Crystal; Space group; System; Method; Softest optical mode frequency at q = 0 (negative if unstable) [cm^-1]
Zr5Ru3; P4/mmm; -0.75% [110] uniaxial strain; HSE; 64.84